Calculated properties

Q: What does LDA give for CuMo2Rh [No. 47]?
A: The calculated band gap is 0.00 eV.

Q: What does HSE06 give for Sn6SiO8 [F-43m]?
A: The calculated band gap is 2.20 eV.